Computed values

PET-OMat-S (machine-learned potential) predicts that Si4C3Ge (Pm) (+2.4% shear strain between [100] and [010]) has an energy relative to the unstrained cell of 2.119 meV/atom and a shear stress of 2.236 GPa.
PET-OMat-S (machine-learned potential) gives ScNbMnFe (P4$_{2}$/mmc, no. 131) (under biaxial strain of +3% in the (001) plane) an energy relative to the unstrained cell of 22.03 meV/atom and a mean in-plane stress, positive in tension of 7.491 GPa.
PET-OMat-S (machine-learned potential) predicts that Cd$_{2}$Hg$_{2}$ZnSe$_{3}$S$_{2}$ (Cm, no. 8) (under biaxial strain of +2% in the (100) plane) has an energy relative to the unstrained cell of 4.914 meV/atom and a mean in-plane stress, positive in tension of 1.425 GPa.
PET-MAD-S 1.6 (machine-learned potential) predicts that orthorhombic Al2GaInSb4 (P222) (+1.12% shear strain between [010] and [100]) has an energy relative to the unstrained cell of 0.199 meV/atom and a shear stress of 0.248 GPa.
MACE-MPA-0+D3(BJ) (machine-learned potential) gives CuV$_{2}$O$_{6}$ (P$\bar{1}$, no. 2) (uniaxial strain ∥ [001]: +1%) an energy relative to the unstrained cell of 0.214 meV/atom and a uniaxial stress, positive in tension of 0.563 GPa.
r²SCAN predicts that PtI$_{2}$Br (C2/c, no. 15) (under biaxial strain of -1% in the (001) plane) has an energy relative to the unstrained cell of 0.582 meV/atom and a mean in-plane stress, positive in tension of -0.263 GPa.
r²SCAN gives WN (P6$_{3}$mc, no. 186) (under biaxial strain of -0.8% in the (0001) plane) (remark: doubtful) an energy relative to the unstrained cell of 2.987 meV/atom.
PET-MAD-S 1.6 (machine-learned potential) gives Hf$_{5}$ZrSe$_{8}$ (P1, no. 1) (uniaxial strain ∥ [001]: +0.5%) an energy relative to the unstrained cell of 0.240 meV/atom and a uniaxial stress, positive in tension of 0.663 GPa.
r²SCAN gives Na2ThSb2 (P-3m1) (+2.25% shear strain between [1-100] and [11-20]) an energy relative to the unstrained cell of 1.235 meV/atom and a shear stress of 0.554 GPa.
MACE-MPA-0 (machine-learned potential) gives 1T-PdSe$_{2}$ (uniaxial strain ∥ [0001]: +1.2%) an energy relative to the unstrained cell of 0.292 meV/atom and a uniaxial stress, positive in tension of 0.362 GPa.
PET-MAD-S 1.6 (machine-learned potential) gives Y$_{5}$Cu$_{4}$Ga (P4/mmm, no. 123) (uniaxial strain ∥ [001]: -2.4%) an energy relative to the unstrained cell of 3.042 meV/atom and a uniaxial stress, positive in tension of -1.946 GPa.
r²SCAN predicts that CsVN2 (Fd-3m) (+1% uniaxial strain along [110], other dimensions held) has an energy relative to the unstrained cell of 0.912 meV/atom and a uniaxial stress, positive in tension of 1.845 GPa.
vdW-DF gives scheelite SrWO$_{4}$ (applied [001]–[100] shear of +3%) an energy relative to the unstrained cell of 1.411 meV/atom and a shear stress of 0.960 GPa.
r²SCAN predicts that Cd$_{3}$ZnS$_{3}$Te (P3m1, no. 156) (uniaxial strain ∥ [11$\bar{2}$0]: +2%) has an energy relative to the unstrained cell of 1.355 meV/atom and a uniaxial stress, positive in tension of 0.924 GPa.
rev-vdW-DF2 predicts that Ga$_{7}$AlTe$_{3}$Se$_{5}$ (P3m1, no. 156) ((0001) biaxial strain, ε$_{∥}$ = +1.5%, ε$_{⊥}$ = 0) has an energy relative to the unstrained cell of 3.464 meV/atom and a mean in-plane stress, positive in tension of 1.413 GPa.
PET-OMat-S (machine-learned potential) gives AuZn$_{5}$ (P2$_{1}$/m, no. 11) (under biaxial strain of -1.5% in the (010) plane) an energy relative to the unstrained cell of 1.773 meV/atom and a mean in-plane stress, positive in tension of -1.199 GPa.
PET-OMAD-S+D3(BJ) (machine-learned potential) predicts that C$_{4}$H$_{5}$BrClN$_{3}$ (P$\bar{1}$, no. 2) ((001) biaxial strain, ε$_{∥}$ = +4.5%, ε$_{⊥}$ = 0) has an energy relative to the unstrained cell of 4.853 meV/atom and a mean in-plane stress, positive in tension of 1.289 GPa.
SevenNet-0 (machine-learned potential) gives VMn3Se6 (R-3) (+0.8% biaxial strain in the (0001) plane) an energy relative to the unstrained cell of 0.703 meV/atom and a mean in-plane stress, positive in tension of 0.672 GPa.
PET-OMAD-S (machine-learned potential) predicts that Ti$_{2}$CuAl$_{2}$ (R3m, no. 160) (uniaxial [0001] strain of +2%, laterally clamped) has an energy relative to the unstrained cell of 3.979 meV/atom and a uniaxial stress, positive in tension of 3.877 GPa.
MACE-MPA-0 (machine-learned potential) predicts that CrAl$_{3}$ (I4/mmm, no. 139) (uniaxial strain ∥ [001]: +2%) (remark: not the ground state) has an energy relative to the unstrained cell of 2.297 meV/atom and a uniaxial stress, positive in tension of 2.550 GPa.
PBEsol gives wurtzite BeO (P6$_{3}$mc, no. 186) (applied [11$\bar{2}$0]–[1$\bar{1}$00] shear of +3.6%) an energy relative to the unstrained cell of 4.326 meV/atom and a shear stress of 5.629 GPa.
PET-OMat-S (machine-learned potential) predicts that V3NbAl2N2 (P3m1) (+3% biaxial strain in the (11-20) plane) has an energy relative to the unstrained cell of 21.45 meV/atom and a mean in-plane stress, positive in tension of 8.928 GPa.
PET-OMAD-S+D3(BJ) (machine-learned potential) predicts that TaNbN$_{2}$ (Imm2, no. 44) (under biaxial strain of -2% in the (001) plane) has an energy relative to the unstrained cell of 21.36 meV/atom and a mean in-plane stress, positive in tension of -17.32 GPa.
LDA gives β-As2Te3 (R-3m) (+2.4% uniaxial strain along [0001]) an energy relative to the unstrained cell of 1.780 meV/atom and a uniaxial stress, positive in tension of 0.928 GPa.